| Compound | Case | Method | Remark | Adsorption energy before reaction (negative if bound) [eV] | Reaction energy (from the separated reactants to the separated products) [eV] | Reaction energy (from the separated reactants to the adsorbed products, before desorption) [eV] | Desorption energy of the gaseous product [eV] |
|---|---|---|---|---|---|---|---|
| α-cristobalite SiO2(101) with an F coverage of 4.9 nm⁻² | ligand transfer F* + PCl3 → Cl* + PFCl2, which hands Cl to a top Si atom (originally bonded to 3 O and 1 F), surface area of 1.63 nm² per cell | r²SCAN+rVV10 | not checked against measurements | -0.35 | 0.23 | -0.01 | 0.24 |